Computed values

Crystal  System  Functional  Remark  TS energy referenced to the separated reactants, neutral dangling bond and gas-phase H2O [eV]
Si dangling bond with two Si and one O back bonds near the Si(001)/HfSiO4 interface  0.7 Å into the Si from interface 1, the upper (001) face of Si against HfSiO4, total charge 0, reaction: Si• + H2O → Si-OH + H  HISS  one path at one site in one model; the released atom ends up bonded, not free; more than one step, with one saddle converged; not checked against measurements  0.57
SiO2 layer on Si0.75Ge0.25(110) strained to match silicon in-plane  Si dangling bond (backed by three Si, a centre of the Pb family) near the interface, 0.7 Å into the Si0.75Ge0.25 from interface 2, total charge 0, reaction: Si• + H2O → Si-OH + H  DFT-r2SCAN  one path at one site in one model; the bonds that change differ from those named; the released atom ends up bonded, not free; not checked against measurements  1.03